DFT results

orthorhombic RhIr2Sn3 [Amm2] by r2SCAN → net spin moment 0.00 μB/atom
tetragonal LiScSiAs [P4/nmm] by r2SCAN → net spin moment 0.00 μB/atom
Li4Cd3ZnP4 [I-42m] by r2SCAN → net spin moment 0.00 μB/atom
ThSi [Pnma] by r2SCAN → net spin moment 0.00 μB/atom
trigonal Li2Mg5Ge2Te8 [P-3m1] by r2SCAN+rVV10 → net spin moment 0.00 μB/atom
orthorhombic Li5NBr2 [Immm] by r2SCAN → net spin moment 0.00 μB/atom
rhombohedral ordered Mg0.5Hg0.5O [R-3m] by r2SCANh → net spin moment 0.00 μB/atom
rhombohedral BaBeSiO4 [R3] by r2SCAN → net spin moment 0.00 μB/atom
orthorhombic Ba2Pd2Tl [Immm] by r2SCAN+rVV10 → net spin moment 0.10 μB/atom
tetragonal calcium tetrafluoroberyllate [I4_1/amd] by r2SCAN+rVV10 → net spin moment 0.00 μB/atom
hexagonal MgCu2Al [P6_3/mmc] by r2SCAN → net spin moment 0.00 μB/atom
orthorhombic zinc tin nitride [Pna2_1] by r2SCAN → net spin moment 0.00 μB/atom
rhombohedral Pd6Pt9P2 [R-3] by r2SCAN → net spin moment 0.00 μB/atom
trigonal Hf3Ru2Pd [P-3m1] by r2SCAN → net spin moment 0.00 μB/atom
rhombohedral LiTeCl2 [R-3m] by r2SCAN+D4 → net spin moment 0.00 μB/atom
monoclinic TlIn5S8 [C2/m] by r2SCAN+rVV10 → net spin moment 0.00 μB/atom
trigonal rubidium hexafluoroplumbate(IV) [P-3m1] by r2SCAN+rVV10 → net spin moment 0.00 μB/atom
Yb4Sb2S [I-42d] by r2SCAN → net spin moment 0.00 μB/atom
Ca2La3Ge3 [P63/mcm] by PBE → net spin moment 0.10 μB/atom
orthorhombic Sn(NH3)2Br2 [Imm2] by r2SCAN+rVV10 → net spin moment 0.00 μB/atom
tetragonal BaO2 [I4/mmm] by HSE06 → net spin moment 0.00 μB/atom
KBr2(ClO2) [C2] by r2SCAN → net spin moment 0.00 μB/atom
AuCdSb [F-43m] by PBEsol → net spin moment 0.00 μB/atom
ScZrRhPd [F-43m] by r2SCAN → net spin moment 0.00 μB/atom